When an O atom (bonded to 3 In and 1 Zn; 3.48 Å from the defect) at interstitial H (charge -1; as a hydroxyl; nearest metals Zn at 2.4 Å, Ga at 2.6 Å, In at 2.6 Å, In at 2.7 Å and Ga at 2.9 Å) in low-density a-InGaZnO₄ model with ρ = 5.24 g·cm⁻³ is calculated with DFT-r2SCAN (remark: not checked against measurements; a learned potential made the glass; metals trap two of the electrons, and in HSE06 such forms are almost never as stable as charge +1; without the cell's charged background, about 0.2 eV higher per unit of positive charge; with the core hole its sign may differ), the initial-state O 1s binding energy relative to the average for oxygen in the defect-free film is -0.20 eV and the O 1s binding energy shift without final-state effects, relative to the same atom in the absence of the defect is -0.01 eV.